First-principles data

1. α-Al2O3, H-vacancy pair (H_i–V_Al), charge -1, spin 1/2, about C1 symmetry, nucleus: O with 3 Al at 1.78 to 1.86 Å and 1 H at 2.04 Å, 3.14 Å from the atom with the most spin: r2SCAN on HSE06 geometries quadrupole coupling eQVzz/h of ¹⁷O -1.48 MHz, net spin on the atom (in its Voronoi cell) 0.036 electrons
2. missing oxygen atom in amorphous In-Ga-Zn oxide with In, Ga and Zn in the atomic ratio 5:1:6, 162-atom supercell, sample 3: HSE06 + transition-state theory with r2SCAN prefactors (remark: a learned potential made the glass; not checked against measurements; the highest saddle's energy is only estimated; corrected for the glass's own relaxation) log10 of the defect's diffusivity in cm²/s (charge +2, at 100 °C) -22.3, log10 of the defect's diffusivity in cm²/s (charge +2, at 200 °C) -18.2, log10 of the defect's diffusivity in cm²/s (charge +2, at 300 °C) -15.5, log10 of the defect's diffusivity in cm²/s (charge +2, at 400 °C) -13.6
3. interstitial hydrogen in amorphous indium gallium zinc oxide (In:Ga:Zn = 1:3:6), 154-atom supercell, sample 1: HISS + transition-state theory with r2SCAN prefactors (remark: a learned potential made the glass; the activation energy is too high, to judge by measurements) log10 of the defect's diffusivity in cm²/s (at 100 °C, Fermi level at the conduction band minimum, with trapping at charge -1) -19.4, log10 of the defect's diffusivity in cm²/s (at 200 °C, Fermi level at the conduction band minimum, with trapping at charge -1) -15.6, log10 of the defect's diffusivity in cm²/s (at 300 °C, Fermi level at the conduction band minimum, with trapping at charge -1) -13.1, log10 of the defect's diffusivity in cm²/s (at 400 °C, Fermi level at the conduction band minimum, with trapping at charge -1) -11.4
4. Nb5GaSn2 [I4/mcm, #140], r2SCAN-relaxed structure: r2SCAN + Boltzmann transport with a constant relaxation time (remark: this method missed its lab check on Hall coefficients for a constant mean free path) ordinary weak-field Hall coefficient at 295 K (negative if electron-like) (field along a) 2.31 ×10⁻¹⁰ m³/C, ordinary weak-field Hall coefficient at 295 K (negative if electron-like) (field along c) -17.5 ×10⁻¹⁰ m³/C, ordinary weak-field Hall coefficient at 295 K (negative if electron-like) (averaged over directions) -4.30 ×10⁻¹⁰ m³/C
5. Ru(0001) with 4.0 F per nm² on its terrace, etch step *RuO + *F → RuOF(g) (the Ru is an adatom, and takes F from the terrace), 1.01 nm² cell: RPBE//r2SCAN+rVV10 (remark: not checked against measurements; a higher saddle may lie on the way; its electronic state is in doubt; the open-shell product is less sure) overall barrier (largest rise from any state to a later one, desorption included) 3.17 eV
6. isolated neutral Pd–Pb atom pair, ΔE = E_pair − ΣE_atom, lowest electronic state identified: scalar-relativistic CCSD(T) (remark: not checked against measurements) interaction energy (0.7 Å apart) 1368.6 eV, interaction energy (0.8 Å apart) 811.7 eV, interaction energy (0.9 Å apart) 500.5 eV, interaction energy (1 Å apart) 319.0 eV, interaction energy (1.1 Å apart) 206.7 eV
7. In(EtCp) adsorbed on bare Cu(111), associative (non-dissociative) adsorption at 1.14 nm⁻²: r2SCAN+rVV10 (remark: this method missed its lab check) adsorption energy (negative if bound) -1.82 eV
8. Si [Fd-3m], intrinsic stacking fault on (111), under 3% compressive strain along the plane's normal, counting the work against that constant stress: PBEsol on r2SCAN geometries (remark: not checked against measurements) fault energy 62.3 mJ/m²
9. amorphous oxide with a metal composition of In:Ga:Zn = 2:1:1, O atom (bonded to 3 In and 1 Ga; 3.36 Å from the defect) at an O vacancy (charge 0; the missing O was bonded to 3 In and 1 Zn; nearest metals Zn at 1.8 Å, In at 1.9 Å, In at 2.1 Å, In at 2.2 Å and In at 3.6 Å): HSE06 on r2SCAN geometries (remark: such values missed their lab check; a learned potential made the glass; includes a lasting rearrangement of the glass) quadrupole coupling C_Q of ¹⁷O -2.89 MHz
10. clean TiN(100) surface, reaction RuCp2 → C10H9Ru* + H* (by C-H scission, with the H going to the surface's N; RuCp2 = bis(cyclopentadienyl)ruthenium) at a full inhibitor layer of butanethiol (bound by BuSH → C4H9S* + ½ H2; 5.6 per nm²), surface cell area 1.78 nm², p = 10 Pa: transition-state theory on optB88-vdW//r2SCAN+rVV10 (remark: not checked against measurements; from a constrained structure, not a true saddle; the inhibitors move aside, over an unknown barrier; the reference layer relaxed to a lower form; with estimated vibrations) log10 of the rate constant of the reaction from the adsorbed state in s⁻¹ (250 °C) -50.5
11. aqueous [Ce(NH3)(OH)(H2O)7]³⁺, capped square antiprismatic, singlet: B3LYP-D4/C-PCM with no outer waters O-H bond length of the most positive H 0.971 Å, zero-point energy 574.8 kJ/mol, coordination number of Ce 9
12. NH2 adsorbed on Ir(111) precovered with 1.2 (MeCp) per nm², 1.61 nm² cell: r2SCAN+rVV10//rev-vdW-DF2 (remark: the same calculation in rev-vdW-DF2 missed its lab check on clean surfaces; the clean surface's cell may differ in width) change in adsorption energy from the clean surface (positive if weaker) 0.21 eV
13. monoclinic HfO2 [P2_1/c, #14], W in an interstitial position (W_i), charge -3, spin 1/2, about C1 symmetry, nucleus: Hf with 7 O at 2.05 to 2.24 Å, 4.4 Å from the atom with the most spin: PBEsol on HSE06 geometries (remark: hardly checked against measurements for such a metal; this charge is never the stable one; the isotropic part lacks core polarization) isotropic ¹⁷⁷Hf hyperfine coupling a 16.0 MHz, axial ¹⁷⁷Hf hyperfine coupling b (A∥ = a + 2b) 0.94 MHz
14. Co/Si-terminated CoSi(100) with one Si atom in the outermost plane replaced by S, relaxed S position: off-site: r2SCAN+rVV10 on rescaled rev-vdW-DF2 geometries (remark: the same calculation in rev-vdW-DF2 missed its lab check on pure metals; the slab may have a lower magnetic state; the clean slab may be magnetic) substitution energy (S taken from gaseous H2S minus H2, Si returned to solid Si) -0.08 eV
15. hydrogenated amorphous silicon carbonitride (SiCN:H) with 39% H (modelled as Si36N22C28H54), reaction Si-N + H2S → Si-SH + H-N of one molecule with one Si-N bond, at one 1.77 Å bond picked for a low transition state, with the attacked Si bonded to 2 N and 2 C, and the leaving N to 1 H and 2 Si at angles of 116° and 118° to the bond: PBE0-D3(BJ) on r2SCAN+rVV10 geometries (remark: the same calculation in r2SCAN+rVV10 missed its lab check on reaction energies; the glass is a bond-switching model; the attacked bond doesn't fully break) reaction energy (from the free gas and the empty glass, negative if favourable) -0.56 eV
16. gas-phase reaction CH3CHNC(CH3)NC(CH2)CH3 → CH3C(CH2)NCCH3 + CH3CHN: a collision-limit estimate on PBE0-D3(BJ) with Lindemann falloff (remark: not checked against measurements) log10 of an upper bound on the rate constant in s⁻¹ (300 °C, in 100 Pa of N2) -9.2
17. reaction of the OH⁻ anion with Ga(OH)2(H2O)–PH2 (model compound for GaP) that cleaves the Ga–P linkage in water, 6 further explicit waters, etchant at 1 mol/L, an alternative to the lowest path found, hydrolysis: r2SCAN-D4/SMD//B3LYP-D4 (remark: this method missed its lab check; the metal has fewer neighbors than in many solids, so may react far more easily than its film; the metal may hold too few waters; ωB97M-V's barriers on metals are below measured ones) Gibbs energy barrier at 25 °C (largest rise from the reactants or any minimum reached first) 90.5 kJ/mol
18. (-201)-oriented freestanding β-Ga2O3 (C2/m) film 6 cation layers thick, indexed using lattice parameters 12.2, 3.0 and 5.8 Å, 2×1 simulation cell, 1 NH3 per 45 Å² added to each of the two surfaces: r2SCAN on r2SCAN+rVV10 geometries (remark: not checked against measurements) surface energy (mean of both faces, relative to the crystal and free NH3 at 0 K) 0.63 J/m2, energy relative to the bulk β (C2/m) phase and free NH3 at 0 K 146.4 meV per cation, energy change from the bare film (per NH3 taken up, negative if favorable) -1.266 eV
19. Si adatom on Mo/Si-terminated A15 Mo3Si(211), ideal bulk truncation, energetically most favorable termination: DFT-r2SCAN (remark: this method missed its lab check on pure metals' adatoms; this ideal face wouldn't be stable in equilibrium) migration barrier (across [01-1]) 1.08 eV
20. a-InZnO (In:Zn = 1:3), In atom (with a share of the trapped electrons; neighbours O at 2.09, 2.22, 2.25 and 2.47 Å; nearest metal Zn at 2.91 Å; 3.88 Å from the defect) at an O vacancy holding one H (charge -1; as H on metal; the missing O was bonded to 1 In and 3 Zn; nearest metals Zn at 2.0 Å, Zn at 2.1 Å, Zn at 2.4 Å, In at 2.5 Å and Zn at 3.1 Å): LAK on r2SCAN geometries (remark: such values missed their lab check, which had only other elements; a learned potential made the glass; it may ionize in a larger cell; metals trap two of the electrons, and in HSE06 such forms are almost never as stable as charge +1; includes a lasting rearrangement of the glass) quadrupole coupling C_Q of ¹¹⁵In -268 MHz, field-gradient asymmetry η 0.67
21. ferroelectric orthorhombic ZrO2, substitutional Ru impurity at the Zr site (RuZr): DD-RSH-CAM distance from the Ru atom to its nearest neighbour, O (charge +4) 1.72 Å, displacement of the Ru atom from the lattice site (charge +4) 0.32 Å, distance from the Ru atom to its nearest neighbour, O (charge +3) 1.77 Å, displacement of the Ru atom from the lattice site (charge +3) 0.27 Å, distance from the Ru atom to its nearest neighbour, O (charge +2) 1.72 Å, displacement of the Ru atom from the lattice site (charge +2) 0.27 Å
22. amorphous oxide with a metal composition of In:Ga:Zn = 3:1:2, Zn atom (with a share of the trapped electrons; neighbours O at 1.95, 2.03 and 2.06 Å; nearest metal Ga at 2.42 Å; 1.85 Å from the defect) at an O vacancy (charge 0; the missing O was bonded to 1 In, 1 Ga and 2 Zn; nearest metals Ga at 1.8 Å, Zn at 1.9 Å, Zn at 2.4 Å, In at 2.5 Å and In at 3.4 Å): DFT-r2SCAN (remark: such values missed their lab check; a learned potential made the glass) quadrupole coupling C_Q of ⁶⁷Zn 8.5 MHz, field-gradient asymmetry η 0.71
23. one K atom on free-standing monolayer 1H-TaS2 with O in place of one S of the upper face: r2SCAN+rVV10 on rev-vdW-DF2 geometries (remark: not checked against measurements; noisy, as this method makes the sheet falsely magnetic) barrier to pass through the sheet from where it lands (from above) 8.26 eV, barrier to pass through the sheet from where it lands (from below) 8.05 eV
24. CH on IrAl(110) with mixed Al/Ir termination, 1.02 nm² of surface per periodic cell: optB88-vdW//rev-vdW-DF2 (remark: not checked against measurements; the surface itself rearranges) mean formation energy per adsorbate (7.8 per nm², against CH4(g) and H2(g)) 1.76 eV, mean formation energy per adsorbate (9.8 per nm², against CH4(g) and H2(g)) 1.91 eV, mean formation energy per adsorbate (10.8 per nm², against CH4(g) and H2(g)) 2.00 eV
25. anatase TiO2 [I41/amd], interstitial H, with the pure elements as reservoirs: DFT-HSE06 (remark: not checked against measurements) formation energy with Fermi level in mid gap -1.44 eV, most stable charge with Fermi level in mid gap 1 e, formation energy with Fermi level at valence band top (charge +1) -3.28 eV
26. TiSi2O6 with an amorphous structure, reaction Ti-O + H2O → Ti-OH + H-O of one molecule with one Ti-O bond, at one 2.18 Å bond picked for a low transition state and for a low product, with the attacked Ti bonded to 6 O, and the leaving O to 3 Ti at angles of 92° and 98° to the bond, at the transition state: r2SCAN+rVV10 (remark: a learned potential made the glass; other bonds change too) imaginary wavenumber with the rest of the glass held still 846 cm-1, distance from the attacked Ti to the leaving O 3.36 Å, distance from the attacked Ti to the molecule's O 2.16 Å, distance from the molecule's O to the transferred H 1.17 Å, distance from the leaving O to the transferred H 1.28 Å
27. amorphous InGaZnO4 of low density (4.75 g/cm³), O atom (neighbours Ga at 1.84 Å (which has 4 O), Zn at 1.88 Å (3 O), In at 2.12 Å (5 O); 2.65 Å from the defect) at interstitial H (charge 0; as H on metal; nearest metals Zn at 1.6 Å, Ga at 3.5 Å, Ga at 4.1 Å, Ga at 4.2 Å and In at 4.4 Å): LAK on r2SCAN geometries (remark: a learned potential made the glass; this form is never the stable one in HSE06) net s spin on the atom (in its PAW sphere) 0.006 electrons, net p spin on the atom (in its PAW sphere) 0.154 electrons
28. ZnTe [F-43m, #216], Mo in an interstitial position (Mo_i): DD-RSH-CAM (remark: a lower state may be missing; spin-orbit coupling matters here, and is left out; less sure for a partly filled d or f shell; this method missed its lab check) transition level above valence band (+2/+1) 1.04 eV, transition level below conduction band (+2/+1) 1.77 eV, transition level above valence band (+1/0) 1.71 eV, transition level below conduction band (+1/0) 1.10 eV
29. gas-phase ligand-exchange reaction GaF3 + TiCl4 → GaClF2 + TiCl3F: collision theory for hard spheres 5 Å across (remark: not checked against measurements; no saddle was found, and the real rate may be far lower) log10 of an upper bound on the rate constant in cm³ molecule⁻¹ s⁻¹ (100 °C, high-pressure limit) -9.6, log10 of an upper bound on the rate constant in cm³ molecule⁻¹ s⁻¹ (200 °C, high-pressure limit) -9.5, log10 of an upper bound on the rate constant in cm³ molecule⁻¹ s⁻¹ (300 °C, high-pressure limit) -9.5, log10 of an upper bound on the rate constant in cm³ molecule⁻¹ s⁻¹ (400 °C, high-pressure limit) -9.5
30. wurtzite GaN [P6_3mc, #186], substitutional Na impurity at the Ga site (NaGa), lowest-energy configuration for each charge state: DFT-r2SCAN (remark: not checked against measurements) lowest principal value of the elastic dipole (positive if it expands the crystal) (charge 0) 9.0 eV, middle principal value of the elastic dipole (positive if it expands the crystal) (charge 0) 9.0 eV, highest principal value of the elastic dipole (positive if it expands the crystal) (charge 0) 11.0 eV
31. W-site In in free-standing 2H-WS2 single layer: rev-vdW-DF2 most stable charge with Fermi level in mid gap 0.00 e
32. LaPd5 [P6/mmm, #191], r2SCAN-relaxed structure: DFT-PBEsol ballistic conductance per area (across the (0001) plane) 0.753 ×10¹⁵ S/m², ballistic conductance per area (across the (10-10) plane) 0.497 ×10¹⁵ S/m², ballistic conductance per area (across the (11-20) plane) 0.512 ×10¹⁵ S/m², ballistic conductance per area (across the (10-11) plane) 0.710 ×10¹⁵ S/m²